First-principles data

## low-density a-InGaZnO4 (ρ = 5.53 g/cm³), O atom (bonded to 1 In, 1 Ga and 1 Zn; 3.29 Å from the defect) at interstitial H (charge +1; as a hydroxyl; nearest metals Zn at 2.6 Å, In at 2.7 Å, In at 2.8 Å, Ga at 3.2 Å and Ga at 3.2 Å)
HSE06 on r2SCAN geometries results
remark: such values missed their lab check; a learned potential made the glass; includes a lasting rearrangement of the glass
quadrupole coupling C_Q of ¹⁷O: 3.87 MHz